Simulation summary

1. a-GaZnO (Ga:Zn = 1:5), Zn atom (bonded to 4 O; 3.28 Å from the defect) at an O vacancy with one H 2.3 Å away (charge -1; as H on metal; the missing O was bonded to 2 Ga and 1 Zn; the metals nearest to the vacant site are Ga at 1.6 Å, Ga at 1.8 Å, Zn at 2.5 Å, Zn at 2.9 Å and Zn at 3.3 Å): HSE06 on r²SCAN geometries (remark: such values missed their lab check; a learned potential made the glass; metals trap two of the electrons, and in HSE06 such forms are almost never as stable as charge +1) ⁶⁷Zn C_Q 23.9 MHz
2. formation of 2 H* from surface-bound H2 on the (111) facet of Rh with CHC already adsorbed at an areal density of 4.0 nm⁻², periodic surface cell of 1.01 square nanometres: RPBE//rev-vdW-DF2 (remark: the surface itself rearranges; an adsorbed state may be short-lived; the top lies below the separated reactants or products) activation energy (Ea) relative to the adsorbed reactant state -0.01 eV
3. γ-InSe (R3m) with 2 at.% of the Se sublattice occupied by P (3.4×10^20 cm^-3), bulk, neutral dopants in a periodic supercell, site with 3 In neighbors below the layer midplane (along z), pristine r2SCAN+rVV10 lattice constants, 3m site symmetry, SOC neglected: r²SCAN on r²SCAN+rVV10 geometries (remark: not checked against measurements; another form is close in energy, and other methods may prefer it) ratio of doped to pristine band group velocity at the Fermi level, with supercell folding corrected for 0.98, retained spectral weight (unfolded band, Fermi surface) 74 %, relative P weight in the band's Fermi-surface states 11 %, Fermi-surface band character from the original atom on the dopant site, before substitution 1.4 %
4. non-crystalline In–Ga–Zn oxide with [In]:[Ga]:[Zn] = 4:1:1, H atom (neighbours In at 1.72 Å (which has 5 O); nearest O at 2.35 and 2.82 Å) at an O vacancy with one H 3.2 Å away (charge -1; as H on metal; the missing O was bonded to 2 In, 1 Ga and 1 Zn; the metals nearest to the vacant site are Ga at 1.5 Å, In at 1.9 Å, In at 2.1 Å, Ga at 3.7 Å and In at 3.8 Å): r2SCAN (remark: such values missed their lab check, which had only other elements; a learned potential made the glass; it may ionize in a larger cell; metals trap two of the electrons, and in HSE06 such forms are almost never as stable as charge +1; includes a lasting rearrangement of the glass) ²H quadrupolar coupling constant (C_Q) 0.066 MHz, electric field gradient asymmetry parameter 0.03
5. reaction CH3CH2I* → CH2CH2I* + H* on Ru(0001) precovered with 2.9 TMM per nm², 1.02 nm² cell, tmm: trimethylenemethane: harmonic transition-state theory on RPBE//rev-vdW-DF2 (remark: further bonds break past the saddle; the reactant is unbound in this method, so this means little) log10 k_fwd (s⁻¹) at 200 °C -11.6, log10 k_fwd (s⁻¹) at 300 °C -7.5, log10 k_fwd (s⁻¹) at 400 °C -4.6
6. a-InGaO (In:Ga = 1:5), O atom (neighbours Ga at 1.84 Å (which has 4 O), Ga at 1.85 Å (4 O), Ga at 1.97 Å (5 O); 2.57 Å from the defect) at an O vacancy holding one H (charge +1; as H on metal; the missing O was bonded to 3 Ga; nearest metals Ga at 2.0 Å, Ga at 2.1 Å, Ga at 2.2 Å, In at 3.5 Å and In at 3.7 Å): r2SCAN (remark: such values missed their lab check; a learned potential made the glass) C_Q(¹⁷O) 6.03 MHz, electric field gradient asymmetry parameter 0.78
7. 4H-SiC, Si vacancy complexed with Si-site P, h and k Si sites, moment 2 μB for q = +1 and 3 μB for q = 0, metastable structure for q = +1: r2SCAN (remark: the same atoms are lower as another defect; may be a broken-symmetry spin state; the spin is unsure; such energies were too low in their lab check) classical (Franck-Condon) emission energy for radiative electron capture at charge +1 1.98 eV, vertical photoionization energy for electron emission from charge state 0 2.45 eV, Eem^vert (h⁺ capture, initial q = 0) 0.16 eV, E_opt (vertical), hole photoionization to the valence band from charge +1 0.63 eV
8. non-crystalline In–Ga–Zn oxide with [In]:[Ga]:[Zn] = 1:3:6, Ga atom (with a share of the trapped electrons; neighbours O at 1.89, 1.90 and 2.04 Å; nearest metal Zn at 2.61 Å; 1.52 Å from the defect) at an O vacancy (charge 0; the missing O was bonded to 2 Ga and 2 Zn; nearest metals Ga at 1.5 Å, Zn at 1.6 Å, Zn at 2.3 Å, Ga at 2.7 Å and Ga at 3.5 Å): HSE06 on r²SCAN geometries (remark: such values missed their lab check; a learned potential made the glass) C_Q(⁷¹Ga) 24.0 MHz, electric field gradient asymmetry parameter 0.68
9. Cd adatom on a free-standing GaSe monolayer containing a single top-layer Se vacancy: HSE06+rVV10 on r²SCAN+rVV10 geometries (remark: not checked against measurements) through-sheet diffusion barrier from above, starting at the landing site 1.64 eV, permeation barrier through the sheet from the lower side, relative to the adsorption site where the atom lands 1.47 eV
10. surface-bound CH3C(CH3)NH on aluminum-terminated NiAl(100): RPBE//rev-vdW-DF2 (remark: the same calculation in rev-vdW-DF2 missed its lab check on binding energies) harmonic free energy of adsorption at 10 Pa and 200 °C -0.02 eV, harmonic free energy of adsorption at 10 Pa and 300 °C 0.28 eV, harmonic free energy of adsorption at 10 Pa and 400 °C 0.57 eV
11. a-InGaO (In:Ga = 1:2), O atom (bonded to 2 In and 1 Ga at 1.78 to 2.12 Å), defect-free, melt-quenched sample 8: LAK on r²SCAN geometries (remark: such values missed their lab check; a learned potential made the glass) C_Q(¹⁷O) 5.14 MHz
12. beta-Ga2O3 (010) (clean surface), surface Ga atom (bonded to 3 O, and to Cl of the adsorbate; 0.1 Å below the adsorbate-free surface's top heavy atom; Ga-O 1.76 to 1.87 Å, Ga-adsorbate Cl 2.41 Å; one of 2 alike) beside reacted SiHCl3 (split into Cl2HSi (on Ga and O) and Cl (on Ga)), 0.73 nm⁻² coverage: PBEsol ΔSCF on r²SCAN+rVV10 geometries (remark: its lab check passed, but had no case like this; the surface is metastable, as it has a lower form; other products may be lower) Ga 2p3/2 BE shift from the substrate signal 0.20 eV
13. reaction SiH2Cl2* → SiHCl2* + H* on Si-terminated PtSi(011) (axes b < a < c) precovered with 3.8 CH2CHCH2 per nm², periodic surface cell of 1.58 square nanometres: r²SCAN+rVV10//rev-vdW-DF2 (remark: the same calculation in rev-vdW-DF2 missed its lab check on clean surfaces' barriers; it binds differently on the clean surface) coverage-induced shift of the transition-state energy from its clean-surface value, both relative to the gas phase 0.49 eV
14. H3PO4-assisted Si-Ge hydrolysis step in aqueous etching of SiGe (modeled by the SiH(OH)2-GeH3 cluster), 1 M etchant, 3 more waters treated explicitly, associative channel: r²SCAN-D4/SMD//B3LYP-D4 (remark: this method missed its lab check; the change with temperature is unreliable; ωB97M-V's barriers for Ge and SiGe are far above those from measured etch rates) log10 of the Eyring rate constant per bond (s⁻¹) at 80 °C and 1 M etchant -0.2, log10 of the Eyring rate constant per bond (s⁻¹) at 160 °C and 1 M etchant 0.3
15. cubic OsAl (Pm-3m, no. 221), free-standing [100] nanowire (d = 1.17 nm), 24-atom Al12Os12 repeat unit: RPBE on rescaled r²SCAN geometries (remark: this method missed its lab check on elements' work functions) work function Φ 4.64 eV
16. diamond cubic Si, N in an interstitial position complexed with Ge at a substitutional site, spin-polarized, total moment 0 μB at charge state +1 and 1 μB at charge state 0: r2SCAN ΔQ (+1/0) 2.20 amu^½ Å, largest atom displacement on changing charge state, +1/0 0.39 Å
17. cubic Ag (Fm-3m, no. 225), N–vacancy complex, nitrogen uptake from gaseous N2 at a site bordered by 5 Ag, counting the cost of creating the vacancy: r²SCAN+rVV10 on rescaled r²SCAN geometries (remark: not checked against measurements; a site further from the vacancy may bind it more) E_sol (no ZPE) 3.89 eV, heat of solution with the ZPE correction calculated in r2SCAN 3.87 eV
18. O interstitial near the m-HfO2(001)/a-SiO2 interface, site in a-SiO2 at 5.4 Å from interface no. 2, coordinated by 2 Si in the 0 state and by 2 Si in the -2 state: HSE06 (remark: one site in one model; a metastable level; the defect moves or rebonds away from this site; not converged with the cell's size; this method missed its lab check) Et − EV (-1/-2, m-HfO2) 1.69 eV, depth of the (-1/-2) transition level below the m-HfO2 conduction-band edge 3.99 eV, Et − Ev (-1/-2), a-SiO2 2.25 eV, conduction band minimum of amorphous SiO2 minus the (-1/-2) charge transition level 5.23 eV
19. polar Pca2₁ phase of ZrO2 with 3.12 cat.% Ba and 3.12 cat.% Mo, fully relaxed Zr30BaMoO64 supercell, one special quasi-random structure: PBEsol (remark: not checked against measurements) a-axis lattice constant 5.281 Å, lattice constant b 5.074 Å, c 5.099 Å
20. W(CO)6 adsorbed on α-cristobalite SiO2(101) with 4.9 F per nm², coverage 0.61 per nm², intact: RPBE-D3//r²SCAN+rVV10 (remark: not checked against measurements) E_ads (negative for stable adsorption) -0.45 eV
21. amorphous In-Ga-Zn oxide (In:Ga:Zn = 10:1:1), O atom (bonded to 3 In and 1 Ga; 2.98 Å from the defect) at an O vacancy (charge +2; the missing O was bonded to 4 In; nearest metals In at 2.2 Å, In at 2.4 Å, In at 2.7 Å, In at 2.8 Å and In at 3.5 Å): HSE06 on r²SCAN geometries (remark: such values missed their lab check; a learned potential made the glass) C_Q(¹⁷O) -2.80 MHz
22. wurtzite AlN, N vacancy complexed with N-site C, defect charge +3, Cs point symmetry: RPBE at r²SCAN's lattice average C–Al bond length over 2 bonds to the defect C 1.908 Å
23. MoC (P-6m2), Mg migration by the vacancy mechanism, on Mo's site, paired with a vacancy of Mo: r2SCAN (remark: this method missed its lab check) Q at fixed vacancy concentration 2.40 eV
24. added Ir atom in a-Si2N2O, total charge +1, EF halfway between the band edges, sample mean over cells with the metal at each cell's lowest-energy site: PBEsol on r²SCAN geometries (remark: not checked against measurements; a learned potential made the glass; the guest binds to a flaw of the glass in some cells; this method may prefer other sites) incorporation energy with respect to bulk Ir 3.81 eV, insertion energy relative to an isolated Ir atom -4.56 eV